First-principles data

Q: What does PBE+U give for a free-standing 2D crystal of MnPtSe₂S₂ (remark: doubtful: it includes the strain energy of another functional's geometry)?
A: The mixing enthalpy ΔH_mix with respect to MnPtS₄ and MnPtSe₄ in the same 2D structure is 1.670 meV per atom.